Ba7CaPb8O24 [Pm-3m] | SevenNet-l3i5+D3(BJ) (machine-learned potential) | lowest Γ-point phonon frequency excluding acoustic modes (imaginary reported as negative): -159.4 cm⁻¹
rhombohedral BaTiO3 [R3m], +2.4% biaxial strain in the (0001) plane | PET-OMat-S+D3(BJ) (machine-learned potential) | lowest Γ-point phonon frequency excluding acoustic modes (imaginary reported as negative): 140.5 cm⁻¹